Simulation summary

formula	system	theory	remark	average initial-state O 1s core-level binding energy shift relative to the same atoms in the defect-free structure [eV]
reduced-density amorphous InGaZnO₄ (ρ = 5.53 g cm⁻³)	12 non-hydroxyl O atoms (those within 4 Å of the defect) at interstitial H (charge +1; as a hydroxyl; nearest metals Ga at 2.4 Å, Ga at 2.5 Å, In at 2.7 Å, Ga at 2.8 Å and In at 3.5 Å)	r2SCAN meta-GGA	not checked against measurements; a learned potential made the glass; without the cell's charged background, about 0.2 eV higher per unit of positive charge	0.19